Calculated properties

Formula & Symmetry & System & Theory & Density of states within about 0.4 eV of the Fermi level [states/eV per atom] \\
\hline
Hf2 S8 Ta1 Zr1 & Cm & As$_\text{S}$ defect (site 6 of 8), 1 in every 16 substituted & HSE06+D3(BJ) & 0.175 \\